formula	symmetry	theory	D_calc [g/cm3]	E_hull (compound itself excluded from the hull) [meV per atom]	cohesive energy Ec [eV/atom]
H2 Na2 Te1 Zn1	Pnma, orthorhombic	r2SCAN+rVV10	3.30	71	2.34
La2TeO6	P21	r²SCAN	6.07	14	5.75